{"compound": "Pb2CdSSe2", "space_group": "I4mm", "method": "PET-MAD-S 1.6 (machine-learned potential)", "volume [Å³ per atom]": 26.6}